| compound | space group | system | method | remark | result |
|---|---|---|---|---|---|
| Tl₂PdF₃Br | #38 | +6.75% shear strain between [001] and [100] | vdW-DF-cx | - | energy relative to the unstrained cell 2.889 meV/atom; shear stress 0.617 GPa |
| LuSeO₃F | #2 | -1% biaxial strain in the (001) plane | PET-OMat-S (machine-learned potential) | doubtful | energy relative to the unstrained cell 1.182 meV/atom; mean in-plane stress, positive in tension -1.173 GPa |
| Zr₂VN₃ | #71 | +1% uniaxial strain along [100] | SevenNet-0 (machine-learned potential) | - | energy relative to the unstrained cell 0.799 meV/atom; uniaxial stress, positive in tension 2.304 GPa |
| TiNb5NiPt | Pmm2 | -1.5% biaxial strain in the (100) plane | MACE-MPA-0 (machine-learned potential) | - | energy relative to the unstrained cell 9.129 meV/atom; mean in-plane stress, positive in tension -5.981 GPa |
| AlO | #44 | -3% biaxial strain in the (010) plane | PET-OMAD-S+D3(BJ) (machine-learned potential) | - | energy relative to the unstrained cell 20.17 meV/atom; mean in-plane stress, positive in tension -7.674 GPa |
| SnBi₂ZrO₆ | #146 | +4.5% shear strain between [0001] and [1-100] | MACE-MPA-0 (machine-learned potential) | - | energy relative to the unstrained cell 1.759 meV/atom; shear stress 0.784 GPa |
| L21 VFe₂Al | - | +1% biaxial strain in the (001) plane | PET-OMat-S (machine-learned potential) | - | energy relative to the unstrained cell 3.097 meV/atom; mean in-plane stress, positive in tension 4.255 GPa |
| wurtzite InSb | #186 | +3.38% shear strain between [11-20] and [0001] | r²SCAN | - | energy relative to the unstrained cell 2.135 meV/atom; shear stress 0.587 GPa |
| C₄H₇BrINTe₂ | #9 | +2% uniaxial strain along [001] | PET-OMat-S (machine-learned potential) | - | energy relative to the unstrained cell 0.224 meV/atom; uniaxial stress, positive in tension 0.152 GPa |
| Cr₃Co | #223 | -0.8% uniaxial strain along [001] | MEAM (force field) | - | energy relative to the unstrained cell 0.932 meV/atom; uniaxial stress, positive in tension -3.087 GPa |
| CaPt₂GaPb | #129 | -0.8% biaxial strain in the (001) plane | r²SCAN | doubtful | energy relative to the unstrained cell 0.498 meV/atom |
| spinel GeFe₂O₄ | - | -2% biaxial strain in the (111) plane | PET-OMat-S (machine-learned potential) | - | energy relative to the unstrained cell 6.556 meV/atom; mean in-plane stress, positive in tension -4.941 GPa |
| GeSbTe3 | R3m | +4.5% biaxial strain in the (0001) plane | r²SCAN+rVV10 | doubtful | energy relative to the unstrained cell 24.60 meV/atom |
| ordered In₀.₈Ga₀.₂N | #87 | -1.6% uniaxial strain along [100] | MACE-MPA-0 (machine-learned potential) | - | energy relative to the unstrained cell 2.148 meV/atom; uniaxial stress, positive in tension -3.549 GPa |
| In3GaSe4 | R3m | -1% biaxial strain in the (0001) plane | PET-MAD-S 1.6+D3(BJ) (machine-learned potential) | - | energy relative to the unstrained cell 1.776 meV/atom; mean in-plane stress, positive in tension -1.002 GPa |
| CrAl₃ | #139 | +2% uniaxial strain along [001], other dimensions held | GGA-PBEsol | not the ground state | energy relative to the unstrained cell 3.599 meV/atom; uniaxial stress, positive in tension 4.148 GPa |
| Ag₉Cu | #83 | +1.5% biaxial strain in the (100) plane | EAM (force field) | - | energy relative to the unstrained cell 2.214 meV/atom; mean in-plane stress, positive in tension 1.349 GPa |
| Ba₃In₂O₆ | #139 | -2.4% biaxial strain in the (001) plane, other dimensions held | PET-OMat-S (machine-learned potential) | - | energy relative to the unstrained cell 15.62 meV/atom; mean in-plane stress, positive in tension -6.137 GPa |
| ordered Hf₀.₅Ti₀.₅O₂ | #113 | +1% biaxial strain in the (001) plane | PET-OMat-S (machine-learned potential) | - | energy relative to the unstrained cell 2.391 meV/atom; mean in-plane stress, positive in tension 3.231 GPa |
| Pt₂Al | #62 | +0.5% biaxial strain in the (100) plane | MEAM (force field) | - | energy relative to the unstrained cell 0.760 meV/atom; mean in-plane stress, positive in tension 1.726 GPa |
| GeSi₅ | #156 | +2.4% uniaxial strain along [11-20], other dimensions held | PET-MAD-S 1.6 (machine-learned potential) | - | energy relative to the unstrained cell 5.800 meV/atom; uniaxial stress, positive in tension 3.681 GPa |
| Zr5Al3 | I4/mcm | -0.75% uniaxial strain along [001] | MACE-MPA-0 (machine-learned potential) | - | energy relative to the unstrained cell 0.482 meV/atom; uniaxial stress, positive in tension -0.982 GPa |
| BiZnPTe | #166 | -0.5% biaxial strain in the (0001) plane | PET-OMat-S+D3(BJ) (machine-learned potential) | - | energy relative to the unstrained cell 0.415 meV/atom; mean in-plane stress, positive in tension -0.530 GPa |
| NaBa4Ta3O12 | Im-3m | +4.5% shear strain between [110] and [001] | GGA-PBEsol | - | energy relative to the unstrained cell 6.896 meV/atom; shear stress 3.518 GPa |
| Fe₂Pd₃Ni₃ | #47 | -1% biaxial strain in the (001) plane | EAM (force field) | - | energy relative to the unstrained cell 1.068 meV/atom; mean in-plane stress, positive in tension -1.401 GPa |
| In₃Ga₄P₃Sb₄ | #160 | +0.75% uniaxial strain along [0001] | GGA-PBEsol | - | energy relative to the unstrained cell 0.436 meV/atom; uniaxial stress, positive in tension 0.749 GPa |
| ordered RbMg₀.₅Cd₀.₅F₃ | #225 | -2% biaxial strain in the (001) plane | SevenNet-l3i5+D3(BJ) (machine-learned potential) | - | energy relative to the unstrained cell 5.579 meV/atom; mean in-plane stress, positive in tension -3.002 GPa |
| alpha-AgSbS₂ | #15 | -1.2% biaxial strain in the (100) plane | GGA-PBEsol | - | energy relative to the unstrained cell 1.020 meV/atom; mean in-plane stress, positive in tension -0.579 GPa |
| ZnGeO₃ ilmenite | - | -2.25% biaxial strain in the (11-20) plane | PET-MAD-S 1.6 (machine-learned potential) | - | energy relative to the unstrained cell 11.16 meV/atom; mean in-plane stress, positive in tension -8.327 GPa |
| HgZnSSe | R3m | +1.5% biaxial strain in the (0001) plane | GGA-PBEsol | - | energy relative to the unstrained cell 2.881 meV/atom; mean in-plane stress, positive in tension 1.345 GPa |
| Cu4AlGa2BS8 | C2 | -1.5% biaxial strain in the (001) plane, other dimensions held | r²SCAN | doubtful: two programs disagree under PBEsol | energy relative to the unstrained cell 5.822 meV/atom |
| γ-InSe | #160 | +2.4% biaxial strain in the (10-10) plane | rev-vdW-DF2 | - | energy relative to the unstrained cell 4.735 meV/atom; mean in-plane stress, positive in tension 1.027 GPa |